Calculated properties

[Stillinger-Weber (force field)] Mo2S3Se, sheet, under an in-plane biaxial strain of -1%: strain energy = 2.411 meV atom⁻¹, mean in-plane 2D stress (positive = tensile) = -1.369 N/m
[PBE] CoAuGe2 in Pmn2_1, #31, under uniaxial strain of -1.5% in the [100] direction: density of states N(E) averaged over approximately EF ± 0.2 eV = 0.416 states/eV per atom, strain energy = 0.891 meV atom⁻¹, σ_uniaxial (tensile > 0) = -1.025 GPa
[PBEsol] WMoGeSi3 in Amm2: volume = 13.7 Å3/atom
[PBEsol] Hf3TaTi2N6 in C2/m, #12, (001) in-plane biaxial strain of -3%: density of states N(E) averaged over approximately EF ± 0.4 eV = 0.377 states/eV per atom, strain energy = 39.25 meV atom⁻¹, average in-plane normal stress (+ tensile, − compressive) = -20.25 GPa
[PBEsol] GaAl4P5 in Imm2, #44, at 1 GPa (remark: without LO-TO splitting): ω_max(Γ) = 453 cm⁻¹
[r²SCAN+D3(BJ)] indium monosulfide (InS), sheet: ionization energy = 6.69 eV
[PBE] Si2GeSn in P3m1, #156, (10-10) in-plane biaxial strain of +1.2%: volume = 25.4 Å3/atom
[SevenNet-0 (machine-learned potential)] PbCd2SeTe2 in Cm, #8: formation energy from the elements = -0.47 eV/atom